MgSnPAs(010) surface (Cc, monoclinic), slab thickness = 8.5 Å by DFT (PBEsol) -> ionization energy 5.3 eV
Y2PdGa (Fm-3m), La substituting for Y, 1 in 16 by r2SCAN meta-GGA -> substitutional energy 0.4 eV
Pu2ZnPd3 intermetallic (R-3m, rhombohedral) by HSE06 hybrid DFT -> density of states within about 0.4 eV of the Fermi energy 0.416 states/eV per atom, spin polarisation near the Fermi level 43.51 %, largest on-site spin moment 5.187 μ_B
CoPt2Cu intermetallic (R3m, rhombohedral) by PET-OMat-S (machine-learned potential) -> heat of formation 0.0 eV atom⁻¹
HfTiSnS6 (Cm), sheet, 3 layers by TASK (remark: doubtful) -> EA 5.7 eV
γ-lead tetragermanate, neutral oxygen vacancy (site 5 of 5), 28-atom simulation cell, with respect to the elemental phases by DFT (PBEsol) -> ΔEf 3.6 eV
Ag2RhBr6 (silver rhodium bromide) (P-31m, trigonal), neutral bromine vacancy, 27-atom simulation cell, with respect to the elemental phases by r²SCAN+rVV10 (remark: doubtful: it includes the strain energy of another functional's geometry) -> ΔEf 1.7 eV
TaSSe (R3m) by rev-vdW-DF2 -> theoretical band gap Eg 0.0 eV; vs expt.: TaSSe (1T, P-3m1): band gap = 0 eV (a metal, no gap)
TaNb5Ir2 intermetallic (P-4m2, tetragonal), hafnium at the niobium position (site 2 of 2), substitution level 1/20 by BEEF-vdW -> density of states within about 0.4 eV of the Fermi energy 0.732 states/eV per atom
SrCaGe2N2 (P2_1/m, monoclinic) by r2SCAN meta-GGA -> volume 17 Å3/atom
Rh4Cu (R-3m), (10-11) surface, 6.9 Å film by HSE12s -> theoretical band gap Eg 0.0 eV
Cs3KAg4F12 (P422) by DFT-LDA (remark: doubtful) -> volume 16 Å3/atom
MgIr2Sn2 intermetallic (Pmmn, orthorhombic), neutral iridium vacancy (8-fold site), simulation box of 30 atoms by DFT (PBEsol) -> density of states within about 0.4 eV of the Fermi energy 0.384 states/eV per atom
manganese tetraboride (MnB4), (010)-oriented film, about 11 Å thick, with gallium in place of the outermost boron by DFT (PBEsol) -> mean nearest-neighbor separation 1.810 Å, height difference Δz between the highest and lowest atoms 11.12 Å, substituent–host nearest-neighbor distance in the film 2.071 Å
Ni3GeSi(11-20) surface (P-6m2, hexagonal), slab thickness = 9.5 Å by mBEEF (remark: doubtful: it includes the strain energy of another functional's geometry) -> surface energy 1.7 J/m²
YSc2Pd4Zn intermetallic (R-3m, rhombohedral), (11-20) surface, slab thickness = 4.6 Å by r²SCAN+SOC (remark: doubtful: it includes the strain energy of another functional's geometry) -> surface energy 1.2 J/m²
Mg2Pt intermetallic (I4/mcm, tetragonal), (101) surface, slab thickness = 14.7 Å by DFT (PBEsol) -> E_vac − EF 3.9 eV
Zr6C5 (zirconium carbide) (C2/m, monoclinic), neutral boron in an interstitial position, 33-atom supercell, C-rich conditions by HSE06 hybrid DFT (remark: doubtful: it includes the strain energy of another functional's geometry) -> ΔEf 0.1 eV
MgLaSn2 (I-42m), Cd substituting for Mg, 1 in 8 by r2SCAN meta-GGA -> a 8.367 Å, cell length c 12.55 Å, mean dopant–neighbour distance over the 5 closest atoms 3.138 Å, relative change in mean atomic volume 0.004 %
Y5Ga2Sn intermetallic (Fmmm, orthorhombic), neutral tin on the gallium site, simulation box of 32 atoms by r2SCAN meta-GGA -> average displacement of first-nearest-neighbor atoms away from the defect site 0.071 Å, maximum change in position of a host atom 0.096 Å
Zr5MoRh4 (P4/mmm) by PET-OMat-S (machine-learned potential) -> volume 18 Å3/atom
carbon nitride imide (HC2N3) by TASK -> theoretical largest Eg near the Fermi energy 5.502 eV, theoretical highest occupied to lowest unoccupied eigenvalue gap 5.502 eV
CdZn3Se3Te (R3m, rhombohedral), gallium at the cadmium position, substitution level 1/4 by r2SCAN meta-GGA -> substitutional energy 1.3 eV
Fe3Al2Ge (iron aluminum germanide) (P6_3/mmc, hexagonal) by r2SCAN meta-GGA -> density of states within about 0.4 eV of the Fermi energy 0.467 states/eV per atom, spin polarisation near the Fermi level -16.05 %, largest on-site spin moment 2.094 μ_B
CoCr2Te4 (cobalt chromium telluride) (C2/m, monoclinic) by r2SCAN meta-GGA -> net spin moment 1.1 μB per atom
Pd5Ni (P4/mmm), (110) surface, 3.8 Å film by r2SCAN meta-GGA -> surface energy 1.8 J/m²
HNiOCl (R3m, rhombohedral) by DFT (PBEsol) -> heat of formation -0.8 eV atom⁻¹
RhCu5 (R32), (10-10) surface, 7.6 Å film by GAM -> density of states within about 0.2 eV of the Fermi energy 0.465 states/eV per atom
WMoIr3Co3 intermetallic (P-6m2, hexagonal), neutral cobalt vacancy, simulation box of 24 atoms by optB88-vdW (remark: doubtful) -> net magnetic moment of the simulation cell (spin only) 2.933 μ_B
Pb2CN2Br2 (C2/m, monoclinic) by GLLB-SC -> theoretical band gap Eg 4.1 eV
Ti2ZnAl3 intermetallic, (100)-oriented film, ca. 8 Å thick, in the ordered crystal's own setting, outermost Al sites occupied by Ga by HSE06 hybrid DFT -> theoretical band gap Eg 0.0 eV
YZn4Ga2 intermetallic (Cmmm, orthorhombic) by DFT (PBEsol) -> heat of formation -0.3 eV atom⁻¹